First-principles data

PBEsol ΔSCF on r²SCAN geometries predicts that a Si atom (bonded to 4 O at 1.60 to 1.63 Å; 5.5 Å into the amorphous SiO2 from the electrode's outer plane) in a stack of Ru(0001)/a-SiO2/Ru(0001) (+1.1 O/nm²) (remark: atoms' shifts narrowly missed their lab check; one small model of the interface; the shift's zero is unsure by a few tenths of an eV; the frozen core made Si's shifts 12% too large in test molecules) has a Si 2p core-level shift with respect to the mean binding energy in a-SiO2 3–5.5 Å from the metal of -0.17 eV, an initial-state contribution to the Si 2p core-level shift relative to the mean line in the amorphous SiO2 at 3 to 5.5 Å from the metal of -0.09 eV and a screening contribution to the Si 2p binding energy shift relative to the average at 3–5.5 Å from the metal in amorphous SiO2 of -0.08 eV.